Calculated properties

SnGeSiSe6 in P2, +1.6% biaxial strain in the (100) plane
functional: MACE-MPA-0 (machine-learned potential)
volume: 38.7 Å³/atom

potassium tantalum oxide K3TaO8 in I-42m, tetragonal, ε_biax = -1.5% in the (001) plane
functional: GGA-PBEsol
volume: 14.7 Å³/atom